{"compound": "amorphous HfO₂ film surface with an areal OH density of 6.7/nm²", "system": "reaction [C8H17S]* + HfCp(NMe2)3 → NMe2* + [C8H17S]Hf(C5H5)(NMe2)2 (HfCp(NMe2)3 = (cyclopentadienyl)tris(dimethylamido)hafnium) at a full inhibitor layer of 1-octanethiol (bound by OctSH + OH* → C8H17S* + H2O; 4.2 per nm²), less one molecule per cell,, 1.19 nm² surface unit cell, gas-phase pressure of 10 Pa", "method": "transition-state theory on HSE06-D3(BJ)//r²SCAN+rVV10", "remark": "not checked against measurements; from a constrained structure, not a true saddle; one patch of a glass that a learned potential made; the separated products may be too high; with estimated vibrations", "base-10 logarithm of the per-site net rate in s⁻¹ at 150 °C, assuming no competing reactions": -13.6, "base-10 logarithm of the per-site net rate in s⁻¹ at 250 °C, assuming no competing reactions": -12.4, "base-10 logarithm of the per-site net rate in s⁻¹ at 350 °C, assuming no competing reactions": -11.5}
{"compound": "TiN (100), bare", "system": "reaction Ru(tmm)(CO)3 → Ru(tmm)(CO)2* + CO* (Ru(tmm)(CO)3 = tricarbonyl(trimethylenemethane)ruthenium) at a full inhibitor layer of p-toluidine (bound by toluidine → C7H8N* + ½ H2; 5.6 per nm²), 1.78 nm² surface unit cell, gas-phase pressure of 10 Pa", "method": "transition-state theory on optB88-vdW//r²SCAN+rVV10", "remark": "not checked against measurements; a surface atom is drawn up, over an unknown barrier; from a constrained structure, not a true saddle; its electronic state is in doubt; the final products' energy is unknown; with estimated vibrations", "base-10 logarithm of the per-site net rate in s⁻¹ at 150 °C, assuming no competing reactions": -75.4, "base-10 logarithm of the per-site net rate in s⁻¹ at 250 °C, assuming no competing reactions": -61.5, "base-10 logarithm of the per-site net rate in s⁻¹ at 350 °C, assuming no competing reactions": -51.9}